Calculated properties

When orthorhombic In2BiBr [Imm2] (biaxially strained by +2.25% in the (001) plane) is calculated with PBEsol, the lattice constant a is 4.120 Å, the lattice constant b is 4.577 Å, the lattice constant c is 13.03 Å, the density is 7.010 g/cm³, the mean distance to the nearest neighbour is 2.967 Å and the shortest distance from Br to its first shell of neighbours is 3.080 Å.